Simulation summary

At the HSE06 level, a (100)-oriented tetragonal HfNbAu surface (P4/nmm, no. 129) (5.1 Å film) (remark: doubtful: it includes the strain energy of another functional's geometry) shows a surface formation energy of 2.15 J m-2.